Simulation summary

crystal, space group, measured, functional, result
pyrite-type platinum diphosphide, -, -, GGA-PBE, calculated E_g 1.02 eV
indium monoiodide, Cmcm, formation enthalpy = -116.3 kJ/mol (298 K), GGA-PBEsol, E_f -0.59 eV/atom